| Compound | Symmetry | Case | Functional | Remark | Result |
|---|---|---|---|---|---|
| amorphous 1:3:6 indium-gallium-zinc oxide | - | Zn atom (bonded to 4 O; 3.89 Å from the defect) at interstitial H (charge -1; as H on metal; nearest metals Zn at 1.7 Å, Zn at 1.8 Å, Zn at 1.9 Å, Zn at 2.4 Å and Ga at 3.1 Å) | DFT (r2SCAN) | such values missed their lab check; a learned potential made the glass; usually not the lowest form at this charge; includes a lasting rearrangement of the glass | ⁶⁷Zn quadrupolar coupling constant C_Q -15.9 MHz; quadrupole asymmetry parameter η 0.42 |
| 4H-silicon carbide | - | Mo-for-Si substitution, 4H polytype, charge +1, spin 1/2, on the quasi-cubic site of Si, about Cs symmetry, nucleus: C with 3 Si at 1.88 to 1.91 Å and 1 Mo at 1.98 Å, 1.98 Å from the atom with the most spin, mean of 2 alike | DD-PBE0 on HSE06 geometries | - | A$_{iso}$(¹³C) -12.5 MHz; dipolar ¹³C hyperfine coupling constant T (A∥ = a$_{iso}$ + 2T) 2.04 MHz; spin density integrated over the atom's Voronoi cell 0.019 electrons |
| SiH$_{2}$Cl$_{2}$ adsorbed on bare rutile-phase GeO$_{2}$(110) | - | molecular adsorption, coverage 0.93 nm⁻² | rev-vdW-DF2//r2SCAN+rVV10 | not checked against measurements; depends on the slab's thickness; at best metastable, as a reacted form is lower in r2SCAN+rVV10 | adsorption energy E$_{ads}$ (negative = exothermic) -0.69 eV |
| a-InGaZnO$_{4}$ | - | O atom (bonded to 2 In, 1 Ga and 1 Zn; to 1 In and 2 Ga without the defect; 2.39 Å from the defect) at an O vacancy with one H 2.3 Å away (charge -1; as H on metal; the missing O was bonded to 1 In and 2 Ga; the metals nearest to the vacant site are Ga at 1.5 Å, Zn at 1.6 Å, Zn at 2.3 Å, Ga at 2.5 Å and Ga at 3.0 Å) | DFT (r2SCAN) | not checked against measurements; a learned potential made the glass; metals trap two of the electrons, and in HSE06 such forms are almost never as stable as charge +1; without the cell's charged background, about 0.2 eV higher per unit of positive charge; with the core hole its sign may differ | O 1s binding energy shift without final-state effects, relative to the O average in the defect-free film -0.17 eV; O 1s binding energy shift in the initial-state approximation, relative to the same atom without the defect -0.09 eV |
| layered-hexagonal Al$_{0.75}$Sc$_{0.25}$N (constrained flat) with O at a 6.25% anion-site fraction and cation vacancies at a 2.08% cation-site fraction for charge balance | - | ε$_{xx}$ = ε$_{yy}$ = 0% referred to the wurtzite phase's (0001) plane, one SQS realization, Al$_{35}$Sc$_{12}$N$_{45}$O$_{3}$ | DFT-LDA | the same calculation in HSE06 missed its lab check | theoretical band gap E$_{g}$ (counting any defect levels) 1.76 eV |
| reaction Ru(cyclo[C(CH(CH3)2)CHCHC(CH2)CHCH])* → Ru* + cyclo[C(CH(CH3)2)CHCHC(CH2)CHCH]* on Ru(0001) | - | - | harmonic transition-state theory on r2SCAN+rVV10//rev-vdW-DF2 | the same calculation in rev-vdW-DF2 missed its lab check on barriers; an adsorbate's ring lies on the surface, and has nearly left its metal | decadic logarithm of the forward rate coefficient in s⁻¹ at 200 °C 8.9; decadic logarithm of the forward rate coefficient in s⁻¹ at 300 °C 9.6; decadic logarithm of the forward rate coefficient in s⁻¹ at 400 °C 10.0 |
| hydroxylated (0001) surface of α-Al$_{2}$O$_{3}$ at a bridging OH coverage of 15.3 nm⁻² | - | band of the rock of CH3 bonded to C (mixed with the twist of CH2 bonded to C and Zn; the higher in wavenumber of 2 such; one mode per cell) at the reacting site after the step O-SiMe3* + ZnEt2 → O-ZnEt* + SiMe3Et (earlier: SiMe3(NMe2) binds at O-H and loses NMe2 as HNMe2), lateral cell size 1.4 nm² | r2SCAN+rVV10 | not checked against measurements; the product may have lower forms | infrared band strength per cell for out-of-plane polarisation 0.0 km/mol |
| (101) surface of α-cristobalite SiO$_{2}$ with 4.9 NH$_{2}$ groups per nm² | - | band of the Hf-N stretch of N bonded to two C and Hf (mixed with the rock of CH3 bonded to C; rock of CH3 bonded to N; the higher in wavenumber of 2 such; 2 modes per cell) at the reacting site after the step N-H* + Hf(NEtMe)4 → N-Hf(NEtMe)3* + HNEtMe, lateral cell size 1.6 nm² | DFT (PBEsol) | such values missed their lab check in r2SCAN+rVV10; one of several forms of this termination; the product may have lower forms | intensity-weighted mean harmonic frequency 552 cm⁻¹ |
| solid CuCl | F-43m | etch reaction CuCl(s) + NH3(g) → CuCl(NH3)(g) | RPBE//r2SCAN+rVV10 | only r2SCAN+rVV10 has a lab check's verdict | overall reaction energy, normalised to the number of atoms removed -0.31 eV |
| monoclinic hafnium oxide | - | pair made of a Sc-for-Hf substitution and a Ta-for-Hf substitution, charge state +1, total spin 1/2, approximate point group C1 | r2SCAN on HSE06 geometries | - | net spin magnetization summed over all Hf sites -0.04 electrons; net spin magnetization summed over all O sites 1.05 electrons; net spin magnetization summed over all Sc sites -0.01 electrons; net spin magnetization summed over all Ta sites 0.00 electrons |
| the product complex of the gas-phase ligand exchange Co(CH2CHCH2)(CO)3 + SiH(CH3)3 → CoH(CO)3 + Si(CH2CHCH2)(CH3)3 | - | singlet | PW6B95-D3(BJ)//ωB97X-D3(BJ) | not checked against measurements | enthalpy at 298 K with respect to the infinitely separated reactants -19.8 kJ/mol |
| amorphous In-Ga-O with In:Ga = 1:2 | - | O atom (neighbours Ga at 1.86 Å (which has 4 O), Ga at 1.90 Å (5 O), In at 2.07 Å (5 O); 3.8 Å from the defect) at an O vacancy (charge 0; the missing O was bonded to 1 In and 2 Ga; nearest metals Ga at 1.7 Å, In at 1.8 Å, Ga at 2.4 Å, Ga at 3.4 Å and Ga at 3.4 Å) | HSE06 ΔSCF on r2SCAN geometries | not checked against measurements; a learned potential made the glass; it may ionize in a larger cell | O 1s XPS binding energy shift vs. the mean over O atoms in the defect-free film 0.29 eV |
| polar orthorhombic (Pca21) ZrO$_{2}$ with Ba on 6.25% of the cation sites and Ta on 12.5% of the cation sites | - | zero pressure, one Zr$_{26}$Ta$_{4}$Ba$_{2}$O$_{64}$ SQS | r2SCAN+rVV10 | not checked against measurements | tr(ε$_{∞}$)/3 5.13 |
| interstitial H near the orthorhombic Hf$_{0.5}$Zr$_{0.5}$O$_{2}$(100)/amorphous Al$_{2}$O$_{3}$ interface | - | 0.9 Å into the orthorhombic Hf0.5Zr0.5O2 from interface 2, bonded to 1 O at charge +1, bonded to 1 Al + 1 Hf + 1 Zr at charge -1, Fermi level at the VBM of orthorhombic Hf0.5Zr0.5O2, against H2 molecules | hybrid DFT (HSE06) | one site in one model; the H stays a proton, with its electrons on the stack's own atoms; not checked against measurements | formation energy of the defect with charge q = 0 2.26 eV |
| NH$_{2}$NH adsorbed on (321)-oriented molybdenum after prior adsorption of 2.4 C₅H₅ groups per nm² | - | simulation cell of 1.67 nm² in the surface plane | optB88-vdW//rev-vdW-DF2 | the same calculation in rev-vdW-DF2 missed its lab check on clean surfaces; the layer has a lower arrangement that the search missed; the clean surface's cell may differ in width | change in adsorbate binding energy from the clean surface (positive = weakened, negative = strengthened) 0.56 eV |
| Si dangling bond (backed by three Si) with added Br near the interface of SiO2 on Si0.75Ge0.25(001) strained to Si | - | distance from interface 2 into the Si$_{0.75}$Ge$_{0.25}$: 0.8 Å | DFT (r2SCAN) | one site in one model; the site was built around H, so may be tight; a lower structure may be missing; not checked against measurements | passivation energy ΔE$_{pass}$ w.r.t. molecular Br$_{2}$ at E$_{F}$ − E$_{VBM}$ = E$_{g}$/2 in Si$_{0.75}$Ge$_{0.25}$ (< 0 if exothermic) -1.42 eV; HBr-based passivation reaction energy with 1/2 H$_{2}$ by-product (negative if exothermic), Fermi energy at mid-gap of Si$_{0.75}$Ge$_{0.25}$ -0.89 eV |
| a-In$_{2}$O$_{3}$ | - | O atom (bonded to 3 In at 2.03 to 2.09 Å), pristine, quenched model 7 | LAK on r2SCAN geometries | such values missed their lab check; a learned potential made the glass; the sign means little, as η is near 1 | nuclear quadrupole coupling constant C_Q of ¹⁷O 4.17 MHz |
| bare InP(110) | - | band of the antisymmetric Hf-Cl stretch of Cl bonded to Hf and In (one mode per cell) at the reacting site after the step HfCl4 → HfCl3* + Cl*, 1.5 nm² cell | r2SCAN+rVV10 | not checked against measurements; noisy force constants; the product may have lower forms | infrared band strength per cell for out-of-plane polarisation 0.7 km/mol |
| zinc-blende CdTe | F-43m | Ag on Cd's site next to Na on Cd's site, charge 0, Cs symmetry, local vibrational mode: the highest of 4 found about its light atoms | PBEsol at r2SCAN's lattice | may lie within the host's longitudinal optical band | vibrational wavenumber in the harmonic approximation using a cell with 64 sites and a single k point 159 cm⁻¹ |
| Rh deposition on an Rh(100) substrate by thermal ALD with sequential exposures to Rh(CH$_{2}$CHCH$_{2}$)(CO)$_{2}$ and then N$_{2}$H$_{4}$ | - | doses: 10 Pa for 2 s then 100 Pa for 10 s, with 5 s purges | a mean-field microkinetic model on r2SCAN+rVV10//rev-vdW-DF2 (worse than guessing on published processes) | this model missed its lab check; the model has no sink for the precursor's carbon, so any that stays limits growth; saturation is unsure, as dense layers rebuild the surface; no growth of Rh, with solid C favoured; that may be false, as this functional puts deposition too far uphill; not yet steady | net Rh GPC at 100 °C 0.051 atoms/nm²; net Rh GPC at 200 °C 0.047 atoms/nm² |
| AlHBr* → AlBr* + H* step on Al-terminated D0₂₃-ZrAl$_{3}$(110) | - | - | RPBE//rev-vdW-DF2 | this method puts whole depositions too far uphill | ΔE of reaction with adsorbates at infinite separation 0.08 eV |
| amorphous 2:1:3 indium-gallium-zinc oxide | - | O atom (neighbours Zn at 2.04 Å (which has 5 O), In at 2.07 Å (4 O), In at 2.12 Å (5 O), Zn at 2.14 Å (5 O); 2.73 Å from the defect) at an O vacancy (charge 0; the missing O was bonded to 2 In and 1 Zn; nearest metals In at 1.7 Å, In at 2.2 Å, Zn at 2.4 Å, In at 3.0 Å and In at 3.1 Å), spectrum broadened by 1 eV, photon energies calibrated using the experimental ZnO peak | r2SCAN with a full core hole | such values missed their lab check; a learned potential made the glass | O K-edge absorption threshold (taken at a cross-section of 0.25 Mb) 531.10 eV; O K-edge XAS centroid (528–548 eV) 538.41 eV; O K-edge XAS peak position (1st of 3 peaks) 533.3 eV; energy of the 2nd of 3 maxima in the oxygen K-edge X-ray absorption spectrum 538.2 eV; O K-edge XANES peak position (peak 3 of 3) 542.4 eV |
| bare Al(111) | - | ordered monolayer of the alcohol C8H18O (R-OH → RO* + ½ H2, R = octyl), 4.84 molecules per nm², 1 per cell | r2SCAN+rVV10 on rev-vdW-DF2 geometries | not checked against measurements | work function of the bare surface 4.21 eV |
| TiSi2 | Cmcm | Sc on Si's site, the lowest of the inequivalent sites | DFT (r2SCAN) | not checked against measurements | Sc impurity formation energy, referenced to bulk Sc and bulk Si 0.63 eV |
| zinc-blende GaP | F-43m | N on P's site next to Si on Ga's site, charge 0, C3v symmetry, local vibrational mode: the 2nd highest of 2, shared by the defect's N and Si, 2-fold degenerate | DFT (r2SCAN) | - | harmonic vibrational frequency 426 cm⁻¹; vibrational wavenumber in the harmonic approximation using a cell with 64 sites and a single k point 426 cm⁻¹; harmonic LVM frequency ω with ³⁰Si instead of ²⁸Si as the defect Si atom 420 cm⁻¹; harmonic LVM frequency (defect nitrogen as ¹⁵N instead of ¹⁴N) 423 cm⁻¹ |
| NbHF$_{4}$ + SiH$_{4}$ → NbH$_{2}$F$_{3}$ + SiH$_{3}$F TS (ligand exchange, gas phase) | - | reaction path with spin multiplicity 1 | ωB97X-D3(BJ) | - | r(Nb–F) for the bond being broken 2.12 angstrom; bond order (Mayer) of the Nb–F bond undergoing cleavage 0.36; r(Si–H) for the bond being broken 1.72 angstrom; bond order (Mayer) of the Si–H bond undergoing cleavage 0.39; incipient Nb–H bond distance 1.84 angstrom; Mayer's bond order for the nascent niobium-hydrogen bond 0.57 |
| reaction Ni(CH2CHCH2)Cp(g) + 4 SiH2I2(g) → NiSi2(s) + CpH(g) + 2 SiI4(g) + 3/2 C2H2(g) + 9/2 H2(g) | - | - | ωB97M(2) with measured sublimation enthalpies and rev-vdW-DF2's formation energy of the solid | the same calculation in ωB97M-V missed its lab check | reaction enthalpy ΔH at T = 298 K 2.52 eV |
| amorphous 3:2:1 indium-gallium-zinc oxide | - | O atom (bonded to 1 In and 2 Ga at 1.84 to 2.06 Å), pristine, quenched model 6 | LAK on r2SCAN geometries | such values missed their lab check; a learned potential made the glass | nuclear quadrupole coupling constant C_Q of ¹⁷O 5.17 MHz |
| the gas-phase insertion Ti(CH3)Cl3 + SiCl2 → Ti(SiCl3)(CH3)Cl2 | - | - | ωB97M-V//ωB97X-D3(BJ) | this method missed its lab check on transition metals' reaction enthalpies | enthalpy of reaction at 298 K -53.1 kJ/mol; free enthalpy of reaction Δ$_{r}$G at 100 °C and 1 bar 6.8 kJ/mol; free enthalpy of reaction Δ$_{r}$G at 200 °C and 1 bar 24.5 kJ/mol; free enthalpy of reaction Δ$_{r}$G at 300 °C and 1 bar 42.4 kJ/mol; free enthalpy of reaction Δ$_{r}$G at 400 °C and 1 bar 60.3 kJ/mol |
| CF$_{2}$ adsorbed on Pt(111)-(2×2)-O with 0.25 ML O in fcc hollows | - | molecular adsorption, coverage 0.94 nm⁻² | vdW-DF2 | at best metastable, as a reacted form is lower in r2SCAN+rVV10; a bond of the surface opens | min. d(C–O), adsorbate C to surface O 1.30 angstrom |
| amorphous 3:1:1 indium-gallium-zinc oxide | - | O atom (bonded to 2 In and 2 Zn; 3.31 Å from the defect) at an O vacancy (charge +2; the missing O was bonded to 3 In and 1 Zn; nearest metals In at 2.5 Å, In at 2.6 Å, Zn at 2.7 Å, In at 2.9 Å and In at 3.4 Å) | HSE06 on r2SCAN geometries | such values missed their lab check; a learned potential made the glass; the sign means little, as η is near 1 | nuclear quadrupole coupling constant C_Q of ¹⁷O -2.12 MHz |
| interstitial H atom in the subsurface layers of the Si/Ti-terminated Ti$_{5}$Si$_{3}$(0001) slab | - | energetically most favourable site up to 2.15 Å into the slab, at 2.1 H atoms per square nanometre | rev-vdW-DF2 | this method missed its lab check on pure metals | absorption energy of H relative to ½ H$_{2}$(g) (negative = exothermic) -0.58 eV; energy with respect to surface-adsorbed H 0.77 eV |